Computed values

PET-MAD-S 1.6 (machine-learned potential) run on Ag2SiS3 in Cmc21 finished: Hill shear modulus = 7.04 GPa, E_VRH = 20.18 GPa, ν_VRH = 0.433, isotropic aggregate VP = 3.683 km/s, isotropic aggregate VS = 1.262 km/s, θD from elastic constants = 154.1 K
DFT-r2SCAN run on HfInSc in P4/nmm, no. 129 finished: formation energy from the elements = -0.28 eV/atom
r2SCAN-L run on Rh2S6Sr in P-31m, no. 162 (remark: doubtful: it includes the strain energy of another functional's geometry) finished: formation energy from the elements = -0.61 eV/atom
DFT-r2SCAN run on Cu4Pb4SSe4Te in P-1, no. 2, +2.4% biaxial strain in the (100) plane finished: mean atomic volume = 24.1 Å^3/atom